Simulation summary

Al2GaNAs2 (Imm2, no. 44) / LDA (remark: doubtful: it includes the strain energy of another functional's geometry) / ΔHf -0.59 eV/atom
Al2Ga2SbPAs2 (Ama2, no. 40) / r2SCAN / ΔHf -0.45 eV/atom
ZrRbBr3 (P6_3/mmc, no. 194) / PBEsol / ΔHf -1.53 eV/atom
NiCoSi4 (P4/mmm, no. 123) / PBE / ΔHf -0.44 eV/atom
AlGa5N5As (Cm, no. 8) / LDA (remark: doubtful: it includes the strain energy of another functional's geometry) / ΔHf -0.57 eV/atom
InBAl2N4 (P-42m, no. 111) / SevenNet-0 (machine-learned potential) / ΔHf -0.69 eV/atom
NbAlB4 (Pmmm) / RPBE (remark: doubtful: it includes the strain energy of another functional's geometry) / ΔHf -0.35 eV/atom
Au6BSi2 (P-62m, no. 189) / PBEsol / ΔHf 0.23 eV/atom
GeTiO4 (P2_1/c, no. 14) / PBE / ΔHf -2.29 eV/atom
InBP2 (P-4m2, no. 115) / LDA / ΔHf 0.02 eV/atom
ZnCaO2 (I4_1/amd, no. 141) / PBEsol / ΔHf -2.19 eV/atom
BaMnWSiO6 (F-43m) / PBE (remark: doubtful: it includes the strain energy of another functional's geometry) / ΔHf -1.83 eV/atom